Computed values

crystal & symmetry & case & functional & energy of formation [eV] \\
\hline
Pb$_{7}$SSe$_{2}$Te$_{4}$ & P1 & neutral Pb vacancy defect (Vac$_{Pb}$) (site 1 of 7), 28-atom supercell, elemental reference states & DFT (LDA) & 1.76 \\